First-principles data

Task: estimate the r2SCAN result for AuInHfO5 [C2/c].
Answer: density ρ 8.42 g cm⁻³, formation energy ΔEcp relative to the most competing phases 53 meV/atom and atomisation energy per atom 5.31 eV/atom

Task: estimate the r2SCAN result for ordered Sr0.5Ca0.5GeO3 [Pmn21, #31].
Answer: density ρ 5.70 g cm⁻³, formation energy ΔEcp relative to the most competing phases 84 meV/atom and atomisation energy per atom 5.28 eV/atom

Q: What does PBEsol give for Y6Co13Cu5 [R-3m] (remark: the magnetic order is undecided)?
A: The net spin moment is 0.52 μ_B/atom.

Q: What does r2SCAN give for PbHfF6 [Cmme, #67]?
A: The formation energy is -3.54 eV/atom.